Task: estimate the HSE result for YPuO5 (C2/c).
Answer: calculated least direct gap 3.02 eV

Q: What does r²SCAN + spin-orbit coupling give for C₆H₅N₂NaO₆ (C2)?
A: The r2SCAN gap with the coupling is 1.84 eV.

Q: What does r²SCAN give for Zn₁₁Zr₉Sc₄ (Cmmm)?
A: The volume is 18.9 Å³ per atom.

Task: estimate the r²SCAN+rVV10 result for lutetium bromide (LuBr₃) (C2/m).
Answer: volume 32.7 Å³ per atom

Task: estimate the r²SCAN result for AuCu₆Pt (P4/mmm) (remark: metallic, and in good metals electrons carry most of the heat).
Answer: bulk over shear modulus 2.73, longitudinal sound speed 4.56 km/s, transverse sound speed 2.26 km/s, mean sound speed 2.54 km/s, Debye temperature 324 K and minimum lattice thermal conductivity 0.93 W/(m K)

Q: What does r²SCAN+rVV10 give for Cu₃Cs₃P₂ (R3̄m)?
A: The mean Bader basin volume (Cs) is 35.0 Å³, the mean Bader basin volume (Cu) is 19.6 Å³ and the mean Bader basin volume (P) is 29.8 Å³.

Q: What does r²SCAN give for In₃Ag₂Ba₃ (C2/m)?
A: The nearest neighbours (Ag–In) is 2.81 Å, the nearest neighbours (Ba–Ag) is 3.24 Å and the nearest neighbours (Ba–In) is 3.63 Å.

Task: estimate the r²SCAN result for Nb₃BAs (Cmcm).
Answer: resistivity times mean free path along worst axis 16.6 ×10⁻¹⁶ Ω m²

Task: estimate the r²SCAN result for Ni₄LaCa (F4̄3m).
Answer: mean Bader charge (Ca) 1.24 e, mean Bader charge (La) 1.14 e and mean Bader charge (Ni) -0.59 e

Task: estimate the r²SCAN result for MnZn₄Se₅ (P3m1).
Answer: net magnetic moment 0.00 μB per atom

Task: estimate the r²SCAN+rVV10 shifted to the HSE06 gap result for CdKAsBr₆ (P312).
Answer: refractive index at 589 nm (across c) 2.21 and refractive index at 589 nm (along c) 2.17

Task: estimate the r²SCAN+rVV10 result for Pm₂Br₅ (P2₁/m).
Answer: hole mass (along b) 2.5 m_e and hole mass (at 2° from c) 48 m_e

Task: estimate the r²SCAN result for Al₂Zn₄MgBa (R3̄m).
Answer: reflectance (450 nm) 69 %, reflectance (550 nm) 63 %, reflectance (633 nm) 62 % and reflectance (650 nm) 62 %

Q: What does r²SCAN give for the 99Ru Mössbauer spectrum of ScRu4ZnGa2 (P4/mmm)?
A: The isomer shift against Ru metal (Ru) is -0.50 mm/s, the quadrupole coupling (Ru) is -0.24 mm/s, the field gradient Vzz (Ru) is -3.11 ×10²¹ V/m² and the field gradient's asymmetry (Ru) is 0.46.

Q: What does r²SCAN give for PtNi (P1)?
A: The electrons per atom (filled shells, Ni 3d) is 8.7, the band centre from the Fermi level (filled shells, Ni 3d) is -2.20 eV, the electrons per atom (filled shells, Pt 5d) is 9.0 and the band centre from the Fermi level (filled shells, Pt 5d) is -3.74 eV.

Q: What does r²SCAN+rVV10 give for SbSe (C2/m)?
A: The volume is 29.5 Å³ per atom.

Task: estimate the r²SCAN result for 193Ir Mössbauer spectroscopy of Ir₅MoTa₄ (P4/mmm).
Answer: mean isomer shift against Ir metal 0.92 mm/s

Q: What does r²SCAN give for NbTi₂Te (P4/mmm)?
A: The states at the Fermi level per eV per atom of its element (Ti 3d) is 0.82, the states at the Fermi level per eV per atom of its element (Nb 4d) is 0.57, the states at the Fermi level per eV per atom of its element (Te 5s) is 0.020 and the states at the Fermi level per eV per atom of its element (Te 5p) is 0.085.

Q: What does r²SCAN give for Sc2Ru2C3 (C2/m)?
A: The elastic constant (C46) is -3.8 GPa.

Q: What does r²SCAN+rVV10 give for C12H10CdCl2N2O6 (P21/c)?
A: The mean electron effective mass is 5.70 electron masses.

Task: estimate the r²SCAN result for CuCo₃Mg₂ (R3̄m).
Answer: magnetisation 0.64 T and spin polarisation at Fermi level -48 %

Task: estimate the r²SCAN result for Hg₂Rb₃Cl₂F₅ (I4/mmm).
Answer: electrons per atom (filled shells, F 2p) 5.8 and band centre from the valence band top (filled shells, F 2p) -2.62 eV

Q: What does r²SCAN give for Ag3MnPd3O8 (C2/m)?
A: The electrons per atom (filled shells, Ag 4d) is 9.7, the band centre from the Fermi level (filled shells, Ag 4d) is -3.87 eV, the electrons per atom (filled shells, Mn 3d) is 4.8, the band centre from the Fermi level (filled shells, Mn 3d) is -4.54 eV, the electrons per atom (filled shells, Pd 4d) is 8.2 and the band centre from the Fermi level (filled shells, Pd 4d) is -3.88 eV.

Task: estimate the r²SCAN result for LiHoAuAl (F-43m).
Answer: nearest neighbours (Ho–Au) 2.87 Å and nearest neighbours (Li–Al) 2.87 Å